We ran r²SCAN on r²SCAN+rVV10 geometries on the reaction Si-H + HF → Si-F + H2 of one molecule with one Si-H bond in hydrogenated amorphous silicon carbon nitride (SiCN:H) with 39 at.% H (model composition Si36N22C28H54) (at one 1.5 Å bond picked as typical, with the attacked Si bonded to 1 H, 1 N and 2 C, and the leaving H to 1 Si) (remark: not checked against measurements; the glass is a bond-switching model) and found that its encounter complex energy relative to the infinitely separated molecule and glass is -0.23 eV. When the reaction Si-H + HCl → Si-Cl + H2 of one molecule with one Si-H bond in a-SiC:H with 42 at.% H (modeled as Si40C44H60) (at one 1.48 Å bond picked as typical, with the attacked Si bonded to H at 1.48, C at 1.92, C at 1.93 and C at 2.03 Å, and the leaving H to 1 Si) is calculated with r²SCAN+rVV10 (remark: not checked against measurements; the glass is a bond-switching model), the encounter complex energy relative to the infinitely separated molecule and glass is 0.24 eV. When the reaction Si-CH3 + HF → Si-F + CH4 of one molecule with one Si-CH3 bond in porous methylated silica glass (SiCOH) containing two CH3 groups per three Si (modeled by Si27C18O45H54) (at one 1.84 Å bond picked for a low transition state, with the attacked Si bonded to O at 1.62, O at 1.62, O at 1.63 and C at 1.84 Å, and the leaving C to H at 1.09, H at 1.09, H at 1.10 and Si at 1.84 Å at angles of 110°, 111° and 111° to the bond) is calculated with r²SCAN on r²SCAN+rVV10 geometries (remark: not checked against measurements; the glass is a bond-switching model), the encounter complex energy relative to the infinitely separated molecule and glass is -0.39 eV. We ran r²SCAN on r²SCAN+rVV10 geometries on the reaction B-O + H2O → B-OH + H-O of one molecule with one B-O bond in B- and P-doped silica glass with B:P:Si = 3:2:14 (simulated as Si28B6P4O75) (at one 1.36 Å bond picked for a low product, with the attacked B bonded to 3 O, and the leaving O to 1 B and 1 Si at an angle of 149° to the bond) (remark: not checked against measurements; the glass is a bond-switching model) and found that its encounter complex energy relative to the infinitely separated molecule and glass is -0.42 eV.